P6_3/mmc Mg(0001) on top of R-3m KPrO2(0001) by r²SCAN+rVV10 (remark: this method failed a lab check: work of separation) => work of separation 0.205 J/m²
Im-3m Li(110) on Pm-3m SrHg(110) by r²SCAN+rVV10 => work of separation 1.10 J/m², shortest distance across 2.81 Å, contact potential 0.411 eV
Fd-3m LuRh2(111) on P-6m2 LiPd(10-10) by r²SCAN+rVV10 => work of separation 3.37 J/m², shortest distance across 2.50 Å, contact potential -0.766 eV
Fm-3m Co2MnSi(110) on top of Fm-3m NaCl(110) by r²SCAN+rVV10 (remark: this method failed a lab check: work of separation) => work of separation 0.654 J/m²
I4/mmm In(101) on top of F-43m ScNiSb(110) by r²SCAN+rVV10 (remark: this method failed a lab check: work of separation) => work of separation 1.51 J/m²
I4_1/a HfGeO4(001) on top of C2/c ZnSiO3(110) by r²SCAN+rVV10 => work of separation 0.906 J/m², shortest distance across 1.98 Å, interface dipole 0.0293 eV
F-43m GaAs(110) on top of Cm AlGa3N4(010) [wurtzite (11-20)] by r²SCAN+rVV10 => work of separation 1.09 J/m², shortest distance across 1.93 Å, interface dipole 0.000818 eV
Cmc21 Rb2Se3(010) on Fm-3m LaN(100) by r²SCAN+rVV10 => work of separation 0.703 J/m², shortest distance across 1.92 Å, interface dipole -0.00967 eV